Relaxed structures from a DFT study of O on P's site next to a vacancy of In in InP (F-43m)

They can include metastable forms, forms that only their symmetry keeps from distorting, and reference structures, such as a clean host or a free molecule. Many lattices were held, and may come from another functional. Learned potentials proposed many of the starting structures, and made any amorphous part.

A supercell with the defect (107 In, 1 O and 107 P atoms, charge -1, net moment 1 μB), relaxed in HSE06:
215
Lattice="0 0 17.7201 0 17.7203 0 -17.7203 0 0" pbc="T T T"
In -14.835 2.876 0.03
In -8.878 2.951 0.005
In -11.836 5.892 0.011
In -5.913 5.913 0.002
In 0 5.906 0.006
In -14.769 8.878 0.004
In -8.854 8.88 0.006
In -2.938 8.865 0.004
In -11.836 11.819 0.005
In -5.848 11.873 0.01
In -8.867 14.769 0.007
In -11.856 17.686 0.034
In -17.607 11.895 0.089
In -14.88 14.667 0.136
In -2.845 14.981 0.074
In -0.199 17.626 0.094
O -1.826 16.594 1.125
P -4.425 1.475 1.446
P -1.443 10.337 1.448
P -16.322 1.367 1.502
P -10.351 1.464 1.476
P -13.326 4.391 1.471
P -7.382 4.421 1.473
P -1.479 4.423 1.474
P -16.243 7.386 1.478
P -10.339 7.383 1.473
P -4.427 7.386 1.473
P -13.305 10.351 1.492
P -7.351 10.372 1.468
P -10.345 13.293 1.48
P -4.338 13.385 1.469
P -13.337 16.224 1.496
P -7.377 16.246 1.475
P -16.449 13.44 1.691
In -2.844 17.645 2.739
In -5.896 2.943 2.947
In -8.864 5.901 2.95
In -2.95 5.905 2.949
In -11.821 8.869 2.949
In -5.903 8.866 2.949
In -8.86 11.819 2.948
In -2.915 11.811 2.906
In -14.84 11.903 2.878
In -11.844 2.923 2.958
In -0.002 2.931 2.951
In -14.772 5.899 2.951
In -17.716 8.869 2.961
In -11.846 14.76 2.96
In -5.893 14.767 2.953
In -8.867 17.713 2.951
In -14.879 17.585 3.053
P -16.448 16.029 4.281
P -4.338 16.251 4.335
P -13.331 1.44 4.411
P -1.453 1.375 4.361
P -7.374 1.467 4.419
P -16.246 4.417 4.427
P -10.342 4.412 4.42
P -4.418 4.415 4.424
P -13.282 7.371 4.426
P -7.378 7.381 4.424
P -1.473 7.377 4.428
P -16.205 10.328 4.415
P -10.334 10.34 4.429
P -4.412 10.352 4.413
P -13.316 13.286 4.434
P -7.376 13.296 4.425
P -10.345 16.24 4.427
P -1.51 13.193 4.527
In -2.927 2.883 5.841
In -14.839 14.842 5.818
In -17.606 17.631 5.826
In -5.848 17.71 5.847
In -14.766 2.934 5.905
In -8.856 2.943 5.9
In -11.808 5.897 5.904
In -5.896 5.899 5.898
In 0.002 5.895 5.905
In -14.758 8.854 5.903
In -8.856 8.863 5.902
In -2.942 8.866 5.897
In -17.636 11.784 5.936
In -11.829 11.826 5.894
In -5.891 11.823 5.897
In -8.86 14.772 5.901
In -2.915 14.815 5.909
In -11.836 17.715 5.901
P -7.35 16.252 7.348
P -16.255 1.468 7.373
P -10.34 1.47 7.374
P -4.416 1.466 7.367
P -13.289 4.422 7.381
P -7.381 4.428 7.374
P -1.485 4.395 7.351
P -16.241 7.374 7.385
P -10.331 7.382 7.38
P -4.424 7.388 7.374
P -13.283 10.333 7.388
P -7.372 10.344 7.376
P -1.465 10.332 7.388
P -16.205 13.305 7.392
P -10.334 13.291 7.38
P -4.413 13.307 7.368
P -13.305 16.228 7.37
P -1.443 16.272 7.383
In -17.718 2.944 8.849
In -5.901 2.946 8.844
In -2.946 5.897 8.838
In -14.768 17.716 8.843
In -8.854 17.714 8.84
In -11.815 2.944 8.86
In -14.765 5.898 8.862
In -8.858 5.904 8.857
In -17.714 8.851 8.869
In -11.809 8.858 8.862
In -5.901 8.864 8.856
In -14.758 11.817 8.866
In -8.856 11.818 8.857
In -2.942 11.823 8.853
In -17.716 14.759 8.851
In -11.821 14.771 8.851
In -5.903 14.771 8.854
In -2.938 17.717 8.855
P -13.297 1.469 10.338
P -7.386 1.476 10.325
P -1.475 1.479 10.34
P -16.247 4.421 10.34
P -10.339 4.429 10.334
P -4.431 4.432 10.324
P -13.29 7.38 10.34
P -7.382 7.388 10.332
P -1.483 7.377 10.343
P -16.241 10.336 10.346
P -10.331 10.34 10.338
P -4.424 10.347 10.332
P -13.282 13.294 10.349
P -7.378 13.296 10.339
P -1.473 13.292 10.342
P -16.243 16.242 10.334
P -10.339 16.247 10.337
P -4.427 16.247 10.334
In -14.772 2.94 11.822
In -8.866 2.948 11.811
In -2.952 2.959 11.806
In -11.816 5.902 11.818
In -5.904 5.911 11.809
In 0.001 5.901 11.82
In -14.765 8.858 11.823
In -8.858 8.863 11.816
In -2.946 8.882 11.823
In -11.808 11.816 11.823
In -5.896 11.822 11.821
In 0.002 11.815 11.825
In -14.772 14.769 11.821
In -8.864 14.77 11.819
In -2.95 14.772 11.815
In -11.836 17.709 11.828
In -5.913 17.718 11.806
In 0 17.714 11.814
P -16.249 1.461 13.308
P -10.351 1.475 13.292
P -4.447 1.492 13.272
P -13.297 4.424 13.296
P -7.392 4.438 13.283
P -1.478 4.422 13.298
P -16.247 7.38 13.3
P -10.339 7.386 13.291
P -4.431 7.395 13.288
P -13.289 10.339 13.298
P -7.381 10.346 13.292
P -1.485 10.369 13.325
P -16.246 13.293 13.303
P -10.342 13.3 13.308
P -4.418 13.296 13.305
P -13.327 16.25 13.329
P -7.382 16.247 13.298
P -1.479 16.246 13.297
In -2.97 0.021 14.745
In -11.837 2.938 14.782
In -0.005 2.939 14.781
In -5.918 2.96 14.76
In -14.773 5.898 14.78
In -8.867 5.909 14.772
In -2.952 5.914 14.761
In -17.718 8.871 14.776
In -11.815 8.86 14.776
In -5.901 8.876 14.774
In -14.766 11.815 14.786
In -8.857 11.82 14.777
In -2.928 11.879 14.837
In -11.845 14.762 14.797
In -5.896 14.774 14.777
In -0.002 14.769 14.789
In -14.835 17.69 14.844
In -8.878 17.716 14.77
P -7.405 1.488 16.232
P -10.351 4.428 16.245
P -4.446 4.448 16.228
P -7.386 7.394 16.244
P -1.475 7.38 16.241
P -10.34 10.346 16.25
P -4.426 16.275 16.244
P -13.312 1.456 16.264
P -1.505 1.47 16.25
P -16.249 4.412 16.259
P -13.297 7.382 16.251
P -16.255 10.348 16.252
P -4.417 10.353 16.254
P -13.331 13.309 16.281
P -7.374 13.301 16.253
P -1.454 13.359 16.344
P -10.351 16.244 16.256
P -16.321 16.218 16.353
In -5.926 0.017 17.703
In -2.97 2.974 17.699
